First-principles data

Task: estimate the GGA-PBEsol result for orthorhombic CuBiTe₃ [Cmc2₁, orthorhombic].
Answer: energy of formation -0.06 eV per atom

Task: estimate the r²SCAN result for rhombohedral Nb₃Ru₄Ga [R3̄m, rhombohedral].
Answer: energy of formation -0.40 eV per atom

Q: What does SCAN+rVV10 give for monoclinic Ga₂Al₅N₇ [C2/m, monoclinic] (remark: doubtful: it includes the strain energy of another functional's geometry)?
A: The energy of formation is -1.18 eV per atom.

Q: What does PET-OMat-S (machine-learned potential) give for triclinic V₂Ni₈AlGa [P1̄, triclinic]?
A: The energy of formation is -0.28 eV per atom.